| formula | method | result |
|---|---|---|
| I4/m Ti5Te4(110) on P6/mmm YSi2(10-10) | r2SCAN+rVV10 | work of separation 0.909 J/m²; shortest distance across 2.51 Å; contact potential -0.846 eV |
| LaBr3(10-10) (P6_3/m) on a GaS(0001) (P6_3/mmc) substrate | r2SCAN+rVV10 | work of separation 0.145 J/m²; shortest distance across 3.46 Å; interface dipole 0.0938 eV |
| HfO2(101) (P4_2/nmc)/InSb(110) (F-43m) | r2SCAN+rVV10 with HSE06 band edges | valence offset (film less substrate) -4.20 eV; conduction offset (film less substrate) 1.89 eV |
| NbRuSb(110) (F-43m) on a CuGaS2(110) (I-42d) substrate | r2SCAN+rVV10 | work of separation 1.73 J/m²; shortest distance across 2.39 Å; interface dipole -0.964 eV |